DFT results

When TlMgPO4·6H2O (Pmn21) is calculated with r2SCAN and r2SCAN+rVV10 (remark: has imaginary modes), the ε_inf is 2.57, the refractive index is 1.60, the birefringence is 0.009, the below-gap reflectance is 0.054, the αe is 18.8 Å³ per formula unit and the ωLO,max is 3522 cm^-1. When As3 P1 Sr6 (P2_1/c, #14) is calculated with HSE06 hybrid DFT, the ε_inf is 6.77, the refractive index is 2.60, the birefringence is 0.046, the below-gap reflectance is 0.198 and the αe is 53.7 Å³ per formula unit. When NaBaBi (P-62m) is calculated with r2SCAN and r2SCAN+rVV10, the ε_inf is 9.52, the ionic dielectric constant is 7.34, the refractive index is 3.09, the birefringence is 0.043, the below-gap reflectance is 0.261 and the αe is 19.3 Å³ per formula unit. We ran r2SCAN meta-GGA on AgZnGaF6 (P-31c) and found that its ε_inf is 2.34, its ionic dielectric constant is 3.86, its refractive index is 1.53, its birefringence is 0.028, its below-gap reflectance is 0.044 and its αe is 9.01 Å³ per formula unit.